First-principles data

[DFT (PBE)] Ba3HfZr2O9 [P4/mmm] (remark: doubtful): hole mass (harmonic mean over directions) = 1.864 m_e
[DFT (PBE)] ZrGeO4 [P2/c] (remark: doubtful): hole mass (harmonic mean over directions) = 2.626 m_e
[revPBE+D3(BJ)-ATM] GeSiN2O [P21], under biaxial strain of +1.5% in the (100) plane: hole mass (harmonic mean over directions) = 2.014 m_e, energy relative to the unstrained cell = 3.706 meV/atom, mean in-plane stress, positive in tension = 3.106 GPa
[DFT (PBEsol)] CsAuSe [Cmcm], +2.25% biaxial strain in the (001) plane, other dimensions held: hole mass (harmonic mean over directions) = 0.791 m_e, energy relative to the unstrained cell = 3.010 meV/atom, mean in-plane stress, positive in tension = 0.586 GPa
[DFT (PBE)] BaSrTi2O6 [Fm-3m], -3% uniaxial strain along [111]: hole mass (harmonic mean over directions) = 1.146 m_e
[GFN1-xTB (tight binding)] SiGe [R3m] (remark: doubtful: the gap is so narrow that the bands may be inverted): hole mass (harmonic mean over directions) = 0.169 m_e
[TPSS] Cd3SeTe2 [P3m1]: hole mass (harmonic mean over directions) = 0.162 m_e
[rev-vdW-DF2] ordered GeS0.5Se0.5 [P21/m], under biaxial strain of +2.4% in the (001) plane: hole mass (harmonic mean over directions) = 0.604 m_e, energy relative to the unstrained cell = 6.724 meV/atom, mean in-plane stress, positive in tension = 1.986 GPa
[DFT (PBE)] Pb2ZrHfO6 [P4/mmm], lattice fixed to that of Pb2ZrTiO6: hole mass (harmonic mean over directions) = 0.452 m_e
[DFT (PBE)] BiSbS3, atomically thin sheet: hole mass (harmonic mean over directions) = 0.700 m_e
[TASK] zinc blende BP [F-43m]: hole mass (harmonic mean over directions) = 0.229 m_e
[vdW-DF2] Zn3S2Se [Cm]: hole mass (harmonic mean over directions) = 0.327 m_e